[HSE06+BSE] BaBF5 (Pmn21), +1.5% biaxial strain in the (001) plane, other dimensions held: binding energy of the lowest Q = 0 exciton = 2.088 eV, lowest bright exciton energy = 7.629 eV, index of refraction at 589 nm (excitons included) = 1.505
[CHGNet 0.3.0 (machine-learned potential)] Hf3Zr6Ti3Fe2Se4 (P31m), at 6 GPa: volume = 17.8 Å3/atom
[DFT-r2SCAN] InPd3Ag3Sb (Imm2), -1.2% isotropic strain within the (010) plane: longest Pd bond length in the first coordination shell = 3.392 angstrom, out-of-plane strain ε_⊥ for the (010) orientation = 1.157 %
[DFT-HSE06] Hg3Cd5Se6Te2 (R3m): theoretical energy band gap = 0.16 eV
[DFT-HSE06] Sn2MnSe3S3 (Cm): theoretical energy band gap = 0.00 eV
[DFT (LDA)] CuCa4O5 (I4/m): electronic DOS in a window of about ±0.2 eV centered on the Fermi energy = 0.708 states/eV per atom, max. atomic spin moment m_s = 0.000 Bohr magnetons
[DFT-r2SCAN] Ag3Ca3As2Sb (P-62m): theoretical energy band gap = 0.00 eV
[DFT-r2SCAN] Sc4La2As2S (Cm), -0.8% isotropic strain within the (001) plane: volume = 24.0 Å3/atom